Simulation summary

DFT-r2SCAN run on hexagonal LuNiIn (space group P6̄2m) finished: density of states within about 0.4 eV of the Fermi energy = 0.624 states/eV per atom
PET-OMat-S (machine-learned potential) run on orthorhombic RbFeS₂ (space group Immm), Mn replacing Fe, 1/8 substitution finished: substitution energy = -0.57 eV
DFT-PBEsol run on monoclinic Ni₄ZnAl (space group C2/m), Au replacing Ni (next to 3 Al, 7 Ni and 2 Zn), 1/24 substitution finished: density of states within about 0.4 eV of the Fermi energy = 1.023 states/eV per atom
PET-OMat-S (machine-learned potential) run on (112̄0) trigonal TaCrGaC surface (space group P3̄m1), 4.5 Å thick finished: surface energy γ = 2.36 J/m²
HISS run on CsLaSTe (space group R3m), (11-20) surface, 4.5 Å film finished: theoretical band-gap energy = 3.47 eV
SevenNet-l3i5+D3(BJ) (machine-learned potential) run on rhombohedral In₂Sb₂S₃Te₃ (space group R3m), P replacing S (site 3 of 3), 1/12 substitution finished: substitution energy = 1.36 eV
OFR2 run on orthorhombic SnSi₃CGe₃ (space group Pmm2), Al replacing Si (next to 2 C), 16.7% Al-doped finished: density of states within about 0.4 eV of the Fermi energy = 0.149 states/eV per atom
SevenNet-0 (machine-learned potential) run on triclinic Mg₃ZnSi₄N₈ (space group P1) finished: bulk modulus = 179 GPa
MS-PBEl run on V₅W₄Ru, thin (101)-oriented layer, ~9 Å thick ({510} of the parent cubic lattice) finished: E_vac − E_F = 3.74 eV
MS-PBEl run on ZrGeO4 (space group I41/a), Zn substituting for Ge, 1 in 4 finished: total magnetization of the cell = 2 μ_B, maximum local spin moment = 0.285 μ_B
DFT-PBEsol run on Pt3Ni, (100) film, about 8 Å thick, with Co for the outermost Ni finished: E_vac − E_F = 5.53 eV
OFR2 run on Ni4AlGe (space group Pmc21), Tl substituting for Al, 1 in 4 finished: density of states within about 0.4 eV of the Fermi energy = 0.562 states/eV per atom